Computed values

Rb₂AgBr₇ in I4/mmm
functional: MS1
ΔE_f: -0.91 eV per atom

GdYP2 in R-3m
functional: DFT-PBEsol
ΔE_f: -1.66 eV per atom

Ba₃SrMg₄ in P4/mmm
functional: DFT-r2SCAN
ΔE_f: -0.05 eV per atom

NaSnF2Cl in P21/m
functional: PET-MAD-S 1.6 (machine-learned potential)
ΔE_f: -2.30 eV per atom

V₃HgN₂ in P6₃/mmc
functional: DFT-PBEsol
ΔE_f: -0.88 eV per atom

Ba₂La₂CuAgO₈ in Amm2
functional: DFT-r2SCAN
ΔE_f: -2.35 eV per atom

In₂Au₂Al₃Sb₇ in R3m
functional: DFT-r2SCAN
ΔE_f: -0.12 eV per atom

Ba₄Ti₃O₁₀ in I4/mmm
functional: DFT-r2SCAN
ΔE_f: -3.40 eV per atom

TaAs in Cmcm
functional: mBEEF
remark: doubtful: it includes the strain energy of another functional's geometry
ΔE_f: -0.48 eV per atom

RbCuC₂ in P4₂/mmc
functional: r²SCAN+rVV10
ΔE_f: 0.23 eV per atom

LiCu₃ in Pm-3m
functional: rev-vdW-DF2
ΔE_f: -0.04 eV per atom

Ni₃AuAl₂ in P6/mmm
functional: DFT-PBEsol
ΔE_f: -0.23 eV per atom